| Crystal | Symmetry | System | Theory | Remark | Result | measured |
|---|---|---|---|---|---|---|
| Cr4Re | I4/m | (211) face | r2SCAN | - | E_surf 3.1 J/m^2 | - |
| Sm3ScO6 | R-3 | - | HSE06 | 4f levels left out | calculated smallest direct band-gap energy E_g,dir 5.99 eV | - |
| Bi2O2Se | I4/mmm | (001) face | r2SCAN | - | E_surf 0.4 J/m^2 | - |
| MnCoGa | P-3m1 | - | r2SCAN | - | cell volume per atom 13 Å^3/atom | - |
| α-AgGaO2 | R-3m | - | HSE06 | - | calculated bandgap 2.0 eV | band gap 2.38 eV (α, delafossite) |
| Mg3Zn12SnTe16 | I-4m2 | (114) face | r2SCAN | - | E_surf 0.3 J/m^2 | - |
| chalcopyrite AgAlS2 | I-42d | - | HSE06 | - | ΔE for the lowest-energy site swap of two unlike atoms 2.19 eV | - |
| NiPdSi2 | P21/m | Mg_i defect | r2SCAN | with one Si atom pushed out of its site | single-Mg insertion potential -0.79 V; excess volume of the cell with one added Mg atom over the pristine cell 21.4 Å^3 | - |
| AlB2-type ThAl2 | - | (11-22) face | r2SCAN | - | work function Φ 3.8 eV | - |
| InPb3Bi | P21/m | - | r²SCAN+rVV10 | - | net spin moment 0.0 μB per atom | - |
| BaRh3Pb2 | P6/mmm | neutral V_Rh defect, Rh-rich | r2SCAN | - | energy of formation 0.4 eV | - |
| Sc4Mg3Cu | P4/mmm | (104) surface | PBEsol | - | work function Φ 3.8 eV | - |
| W2Al | I4/mmm | - | r2SCAN | - | E_form 0.0 eV per atom | - |
| SrRh4As12 | Im-3 | - | r2SCAN | - | G 67 GPa; tensile modulus 169 GPa | - |
| Hf8C4N | R-3m | dilute V impurity | r2SCAN | - | Hf-site substitutional solution enthalpy of V 0.78 eV; solution energy of V on the Hf site at saturation 0.86 eV; misfit volume of substitutional vanadium on the hafnium sublattice -5.3 Å^3 | - |
| Ba3Fe3Ge2NbO14 | P321 | - | HSE06 | - | calculated smallest direct band-gap energy E_g,dir 4.26 eV; ρ 5.03 g/cm^3; ΔE vs. competing phases -6 meV atom⁻¹ | - |